formula; symmetry; system; theory; remark; result
Cu vacancy on the Al/Cu-terminated (201̄) surface of C2/m CuAl; -; top atoms shifted to the lowest form found in the cut's own cell, cell with β = 125°; PBEsol + transition-state theory with r2SCAN vibrations; "the same calculation in r2SCAN missed its lab check on pure metals' adatoms; a lower path may exist; this form of the face wouldn't be stable in equilibrium"; log10 of the defect diffusion coefficient in cm²/s at 300 °C perpendicular to [01̄0] -14.2
hexagonal NbSi₂; P6₂22, #180; Nb–Si vacancy pair; RPBE + transition-state theory with r2SCAN vibrations; "the same calculation in r2SCAN missed its lab check on diffusion in compounds; a lower path may exist"; log10 of the defect diffusivity in the basal plane in cm²/s at 300 °C -22.3
orthorhombic ScSi; Cmcm, #63; Siᵢ center; RPBE + transition-state theory with r2SCAN vibrations; "the same calculation in r2SCAN missed its lab check on diffusion in compounds; a lower path may exist"; log10 of the defect diffusion coefficient along the b axis in cm²/s at 300 °C -15.7
orthorhombic HfAl; Cmcm, #63; Hf_Al–V_Al defect complex; r2SCAN + transition-state theory with r2SCAN vibrations; "this method missed its lab check on diffusion in compounds; uses lower magnetic states in which it wasn't relaxed"; log₁₀ of the defect's own diffusivity parallel to a (cm²/s, not multiplied by defect concentration) at 300 °C -14.8
single Al adatom on the Al-terminated (101) surface of D0_22-Al₃Ta; -; ideal cut, lowest-energy termination; RPBE + transition-state theory with r2SCAN vibrations; "the same calculation in r2SCAN missed its lab check on pure metals' adatoms; this ideal face wouldn't be stable in equilibrium"; log10 of the [010]-direction defect diffusion coefficient in cm²/s at 300 °C -8.2
Al5Mo; R-3c; interstitial Al; RPBE + transition-state theory with r2SCAN vibrations; the same calculation in r2SCAN missed its lab check on diffusion in compounds; log10 of the defect diffusivity in the basal plane in cm²/s at 300 °C -4.1
Si adatom on the Si-terminated (021) surface of C49 ZrSi₂; -; ideal cut; r2SCAN + transition-state theory with r2SCAN vibrations; "this method missed its lab check on pure metals' adatoms; another, rearranged cut of this plane is lower; this ideal face wouldn't be stable in equilibrium"; log10 of the [100]-direction defect diffusion coefficient in cm²/s at 300 °C -4.3
IrSi; Pnma; interstitial Ir; RPBE + transition-state theory with r2SCAN vibrations; "the same calculation in r2SCAN missed its lab check on diffusion in compounds; the perfect crystal would probably distort at 0 K; a lower path may exist; the crystal distorts easily, so it may depend on the cell"; lg D of the migrating defect in the [001] direction (c axis), D in cm² s⁻¹, 300 °C -18.5
rhodium vacancy at the silicon-terminated (001) face of RhSi in the MnP structure; -; ideal cut, lowest-energy termination; PBEsol + transition-state theory with r2SCAN vibrations; "the same calculation in r2SCAN missed its lab check on pure metals' adatoms; a lower path may exist; may depend on the cell's size; this ideal face wouldn't be stable in equilibrium"; log10 of the [010]-direction defect diffusion coefficient in cm²/s at 300 °C -10.3
cubic NiSi₂; Fm3̄m, #225; Niᵢ center; PBEsol + transition-state theory with r2SCAN vibrations; "the same calculation in r2SCAN missed its lab check on diffusion in compounds; an unusually small prefactor, for which the harmonic approximation is untested"; log10(D_defect / cm² s⁻¹) at 300 °C -16.5
hexagonal Al₃Ir; P6₃/mmc, #194; Irᵢ center; RPBE + transition-state theory with r2SCAN vibrations; "the same calculation in r2SCAN missed its lab check on diffusion in compounds; a lower path may exist; may depend on the cell's size; may not be converged with the cell's size; the crystal distorts easily, so it may depend on the cell; an unusually large prefactor, for which the harmonic approximation is untested"; lg D of the migrating defect in the [001] direction (c axis), D in cm² s⁻¹, 300 °C -18.2
Zr monovacancy on the mixed Al–Zr termination of L1_2-type Zr₃Al(100); -; top atoms shifted to the lowest form found in the cut's own cell; RPBE + transition-state theory with r2SCAN vibrations; "the same calculation in r2SCAN missed its lab check on pure metals' adatoms; uses lower magnetic states in which it wasn't relaxed"; "log10 D_defect (cm²/s) at 300 °C -16.8; lg(δD) for surface mass transport, δD in cm³/s, T = 100 °C, stoichiometric crystal -51.4; lg(δD) for surface mass transport, δD in cm³/s, T = 300 °C, stoichiometric crystal -36.2; lg(δD) for surface mass transport, δD in cm³/s, T = 400 °C, stoichiometric crystal -32.0"